| Formula | Symmetry | Case | Theory | Result | experiment |
|---|---|---|---|---|---|
| GaAl2As3 | I-4m2 | -2.4% biaxial strain in the (110) plane | DFT-r2SCAN | strain normal to the (110) plane 2.167 % | - |
| CaLa2Ir | R3m | - | AM05 | formation energy -0.4 eV per atom | - |
| Ga4AlSb5 | #44 | +4.5% shear, axes [001] and [010] | DFT-HSE06 | theoretical smallest direct gap 0.784 eV; energy relative to the unstrained cell 7.937 meV/atom; shear stress 1.947 GPa | Al0.2Ga0.8Sb (alloy, F-43m): band gap = 0.94 eV (300 K, cast ingot, p-type 8.6e17 to 2.8e18 cm-3, optical) |
| Ca2ScNbO6 | #225 | - | BEEF-vdW | elastic constant C11 305.4 GPa; elastic constant C12 76.75 GPa; elastic constant C44 -211.5 GPa | - |
| Cu3SbS4 | #121 | fixed Cu3SbSe4 cell | vdW-DF3-opt1 | density of states within about 0.2 eV of the Fermi level 0.521 states/eV per atom | - |
| RbK2Cu3As2 | #166 | - | MACE-MPA-0 (machine-learned potential) | elastic constant C44 14.74 GPa; Poisson's ratio (Hill average) 0.284; longitudinal speed of sound in a polycrystal 3.036 km/s; transverse speed of sound in a polycrystal 1.668 km/s; elastic Debye temperature 186.9 K | - |
| t-HfO2 | - | uniaxially strained by +4.5% along [001] | DFT-PBEsol | lowest optical phonon at the zone centre (negative if imaginary) 51.20 cm⁻¹ | - |
| Rb2ScInI4Br2 | #2 | - | DFT-PBEsol | transverse speed of sound in a polycrystal 1.148 km/s; elastic Debye temperature 112.0 K | - |